Computed values

At the SevenNet-l3i5 (machine-learned potential) level, IrRuRh3NiAl6 (Fmmm) shows a formation enthalpy of -0.97 eV atom⁻¹.
According to r2SCAN+rVV10, a neutral Ca self-interstitial (Ca$_{\mathrm{i}}$) in CaI$_{2}$ (Pnnm) (calcium-rich, 24 atoms/cell) (remark: doubtful: it includes the strain energy of another functional's geometry) has a defect formation enthalpy ΔH$_{f}$ of 1.29 eV.
According to GFN1-xTB (tight binding), a neutral Sn vacancy in Ge4SnC3 (P3m1) (32-atom cell) has a density of states N(E) averaged over approximately E$_{F}$ ± 0.4 eV of 0.212 states/eV per atom.
At the r²SCAN level, MoAs$_{2}$(100) (C2/m) (film thickness 11.9 Å) shows a theoretical bandgap of 0.00 eV. As measured, bulk MoAs2 (C2/m) has a band gap of 0 eV (a metal, no gap).
At the LAK level, Hf4ZrN5 (I4/mmm) shows a density of states N(E) averaged over approximately E$_{F}$ ± 0.4 eV of 0.291 states/eV per atom.
According to SCAN, BaPbSr$_{2}$Hf$_{4}$O$_{12}$ (P4/mmm) (remark: doubtful: it includes the strain energy of another functional's geometry) has a formation enthalpy of -3.51 eV atom⁻¹.
At the r²SCAN level, a neutral Li interstitial in galena (PbS) (Fm-3m) (32-atom cell, Pb-rich) shows a defect formation enthalpy ΔH$_{f}$ of -0.28 eV.
According to r²SCAN, GaAl$_{4}$As$_{3}$Sb$_{2}$ (Cm) has a lattice parameter a of 7.194 Å, a cell parameter along the b axis of 20.75 Å and a lattice parameter c of 4.155 Å.
At the PBE level, the (101) facet of white tin (Sn) (film thickness 11.3 Å) shows a work function φ of 3.97 eV. In experiments on Sn (β (white), I41/amd), the work function is 4.42 eV (photoelectric).
According to PBE, a neutral Nb vacancy (V$_{\mathrm{Nb}}$) (site 2 of 4) in Ta$_{2}$Nb$_{4}$AsP$_{5}$ (Cm) (36-atom supercell, referenced to the pure elements) (remark: doubtful: it includes the strain energy of another functional's geometry) has a defect formation enthalpy ΔH$_{f}$ of 4.26 eV.
According to LDA, LiPt(11$\bar{2}$0) (P$\bar{6}$m2) (film thickness 4.1 Å) has a theoretical bandgap of 0.00 eV.
According to PBEsol, tetragonal SrTiO$_{3}$ has a lattice parameter a of 5.489 Å, a lattice parameter c of 7.814 Å, a ρ of 5.177 g cm⁻³, an average nearest-neighbour interatomic distance of 2.085 Å and an average nearest-neighbor distance around Sr (CN = 12) of 2.753 Å. Experimentally, SrTiO3 (I4/mcm) has a = 5.51, c = 7.798 Å (tetragonal, below 105 K). Experimentally, SrTiO3 (perovskite, Pm-3m) has a density of 5.12 g/cm³ (from unit-cell volume).
According to MACE-MPA-0+D3(BJ) (machine-learned potential), substitutional Sb on the Mg site (Sb$_{\mathrm{Mg}}$) in MgSn$_{2}$O$_{3}$ (P2$_{1}$/m) (1 in every 4 substituted) has a ΔE$_{sub}$ of 2.43 eV.
At the PBEsol level, lacunar spinel V$_{4}$GaS$_{8}$(001) (F$\bar{4}$3m) (film thickness 4.8 Å) shows a net spin moment of 0.23 μB per atom.
According to PBEsol, YScN$_{2}$ (P4/mmm) has a wavenumber of the lowest-lying optical phonon at the Brillouin zone centre (negative if imaginary) of -166.2 cm-1.
According to PBE, CdHg$_{5}$Se$_{3}$S$_{3}$ (Pm) has a CdHg$_{5}$S$_{6}$–CdHg$_{5}$Se$_{6}$ mixing energy (Pm endmembers as reference) of 5.311 meV per atom.